DFT results

Ti₂MoRu (No. 123) by r²SCAN -> density 8.081 g/cm³, mean distance to the nearest neighbour 2.681 Å, lattice constant a 3.091 Å, lattice constant c 6.296 Å, mean distance from the Ru site to its 14 nearest neighbours 2.857 Å
NbCu2 (Immm) by r²SCAN -> density 8.858 g/cm³, mean distance to the nearest neighbour 2.612 Å, lattice constant a 2.631 Å, lattice constant b 3.957 Å, lattice constant c 7.922 Å, mean distance from the Cu site to its 12 nearest neighbours 2.689 Å
ordered Zr₀.₇₅Ti₀.₂₅S₂ (No. 1) by r²SCAN -> density 3.990 g/cm³, mean distance to the nearest neighbour 2.497 Å, lattice constant a 6.095 Å, lattice constant b 6.319 Å, lattice constant c 6.334 Å, mean distance from Ti to its 7 nearest neighbours 2.534 Å
Sc3CuGa5 (P-62m) by r²SCAN -> density 5.943 g/cm³, mean distance to the nearest neighbour 2.623 Å, lattice constant a 6.623 Å, lattice constant c 4.024 Å, mean distance from the Cu site to its 9 nearest neighbours 2.630 Å
GeS (R-3m) by r2SCAN+rVV10 -> density 4.096 g/cm³, mean distance to the nearest neighbour 2.418 Å, lattice constant a 3.607 Å, lattice constant c 22.59 Å, mean distance from the S site to its 3 nearest neighbours 2.418 Å; vs experimental value: GeS (amorphous): density 3.31 g/cm³
iridium monoboride (No. 63) by GGA-PBEsol -> density 15.18 g/cm³, mean distance to the nearest neighbour 2.096 Å, lattice constant a 4.031 Å, lattice constant b 5.760 Å, lattice constant c 3.826 Å, shortest distance from Ir to another atom 2.096 Å
Ta₅Fe (No. 65) by r²SCAN -> density 15.98 g/cm³, mean distance to the nearest neighbour 2.743 Å, lattice constant a 4.526 Å, lattice constant b 9.796 Å, lattice constant c 4.503 Å, mean distance from the Ta site to its first shell of neighbours 2.949 Å
RbNaCdSe₂ (No. 119) by r²SCAN -> density 4.283 g/cm³, mean distance to the nearest neighbour 2.962 Å, lattice constant a 4.504 Å, lattice constant c 14.48 Å, mean distance from the Se site to its 4 nearest neighbours 2.758 Å
Ga₇As₆Sb (No. 160) by r²SCAN -> density 5.326 g/cm³, mean distance to the nearest neighbour 2.463 Å, lattice constant a 4.056 Å, lattice constant c 69.55 Å, mean distance from the Ga site to its 4 nearest neighbours 2.485 Å
Mg₃ZnSn₂O₈ (No. 164) by r²SCAN -> density 4.977 g/cm³, mean distance to the nearest neighbour 1.976 Å, lattice constant a 6.072 Å, lattice constant c 5.264 Å, mean distance from the Sn site to its 4 nearest neighbours 1.959 Å
Rb₃K₃OTe₂ (No. 42) by r²SCAN -> density 3.316 g/cm³, mean distance to the nearest neighbour 2.838 Å, lattice constant a 10.74 Å, lattice constant b 11.04 Å, lattice constant c 10.89 Å, mean distance from Rb to its nearest neighbour 2.619 Å
BaMg2P2O8 (R-3) by r²SCAN -> density 3.974 g/cm³, mean distance to the nearest neighbour 1.721 Å, lattice constant a 4.849 Å, lattice constant c 23.14 Å, mean distance from the P site to its 4 nearest neighbours 1.547 Å
HfZr₂NbN₄ (No. 47) by GGA-PBEsol -> density 9.305 g/cm³, mean distance to the nearest neighbour 2.231 Å, lattice constant a 3.177 Å, lattice constant b 4.500 Å, lattice constant c 6.364 Å, mean distance from the Nb site to its 6 nearest neighbours 2.263 Å
Na₂HgSiS₂Se₂ (No. 5) by r²SCAN -> density 4.273 g/cm³, mean distance to the nearest neighbour 2.383 Å, lattice constant a 13.06 Å, lattice constant b 5.274 Å, lattice constant c 5.767 Å, β of the conventional cell 103.6 °
Zr₂CuP (No. 38) by r²SCAN -> density 6.727 g/cm³, mean distance to the nearest neighbour 2.531 Å, lattice constant a 3.669 Å, lattice constant b 3.724 Å, lattice constant c 10.01 Å, mean distance from the Cu site to its 2 nearest neighbours 2.339 Å
indium(II) selenide (No. 139) by r2SCAN+D3(BJ) -> density 6.539 g/cm³, mean distance to the nearest neighbour 2.645 Å, lattice constant a 4.145 Å, lattice constant c 11.46 Å, shortest distance from In to another atom 2.645 Å; vs experimental value: InSe (phase not stated): density 5.55 g/cm³
HfNb₃Ga₂N₂ (No. 156) by r²SCAN -> density 8.992 g/cm³, mean distance to the nearest neighbour 2.340 Å, lattice constant a 3.131 Å, lattice constant c 13.59 Å, mean distance from the Nb site to its 3 nearest neighbours 2.179 Å
In₄Sb₃Bi (No. 215), (001) plane strained biaxially by +1.5% by r²SCAN -> density 5.874 g/cm³, mean distance to the nearest neighbour 2.867 Å, shortest distance from In to its first shell of neighbours 2.861 Å, longest distance from In to its first shell of neighbours 2.911 Å, strain normal to the (001) plane -1.704 %
K₂AlO₂F (No. 164) by r²SCAN -> density 3.412 g/cm³, mean distance to the nearest neighbour 2.255 Å, lattice constant a 3.039 Å, lattice constant c 9.502 Å, mean distance from the Al site to its 6 nearest neighbours 2.002 Å
TiCuAg (No. 194) by r²SCAN -> density 8.152 g/cm³, mean distance to the nearest neighbour 2.581 Å, lattice constant a 4.447 Å, lattice constant c 5.217 Å, mean distance from Cu to its 11 nearest neighbours 2.745 Å, mean distance from Ag to its 11 nearest neighbours 2.745 Å
FrRb2Ag3Bi2 (R-3m) by r²SCAN -> density 6.447 g/cm³, mean distance to the nearest neighbour 3.219 Å, lattice constant a 6.553 Å, lattice constant c 23.59 Å, mean distance from the Bi site to its 3 nearest neighbours 2.793 Å
CsRbLi₃Br₅ (No. 8) by HSE06 -> density 3.444 g/cm³, mean distance to the nearest neighbour 2.741 Å, lattice constant a 15.41 Å, lattice constant b 4.358 Å, lattice constant c 10.14 Å, β of the conventional cell 115.3 °
Sc₆Zn₂CO (No. 225) by r²SCAN -> density 4.121 g/cm³, mean distance to the nearest neighbour 2.386 Å, lattice constant a 8.839 Å, mean distance from O to its 6 nearest neighbours 2.221 Å, mean distance from C to its 6 nearest neighbours 2.199 Å
InAsO4 (Cmcm) by r²SCAN -> density 5.335 g/cm³, mean distance to the nearest neighbour 1.761 Å, lattice constant a 5.603 Å, lattice constant b 8.198 Å, lattice constant c 6.877 Å, mean distance from the As site to its 4 nearest neighbours 1.700 Å